DFT results

We ran PET-OMAD-S (machine-learned potential) on HfSiC$_{2}$ (space group P3m1) and found that its mean atomic volume is 13.0 Å³ per atom.

When ordered In$_{0.5}$Ga$_{0.5}$Se (space group R3m) is calculated with PBE+D3, the softest optical mode frequency at q = 0 (negative if unstable) is 42.43 1/cm.

When NaLiMn$_{3}$O$_{6}$ (space group C2) (uniaxial strain ε = +2% along [100]) is calculated with CHGNet 0.3.0 (machine-learned potential), the strain energy E$_{s}$ is 1.709 meV/atom and the longitudinal stress in uniaxial tension (+) or compression (−) is 2.479 GPa.

When ordered Ge$_{0.875}$Si$_{0.125}$ (space group P3m1) is calculated with r2SCAN+D3(BJ) (remark: doubtful: it includes the strain energy of another functional's geometry), the E$_{form}$ is 0.02 eV per atom.

We ran PBEsol on Au$_{2}$O$_{3}$ (gold(III) oxide) (space group Fdd2) (uniaxial strain ε = +0.8% along [001]) and found that its CBM effective mass is 0.93 m_e.

When MgSnO$_{2}$ (space group Pm) (pressure: 7.5 GPa) is calculated with optB88-vdW, the calculated minimum direct band gap is 1.244 eV.

We ran rigid-ion Morse (force field) on rutile tin dioxide ((001) plane strained biaxially by +2.4%) and found that its strain energy E$_{s}$ is 16.70 meV/atom and its half-trace of the in-plane stress tensor (compression negative) is 8.971 GPa.

We ran PBEsol on TiZr$_{2}$TaSi$_{4}$ (space group Pmmm) and found that its mean atomic volume is 16.1 Å³ per atom.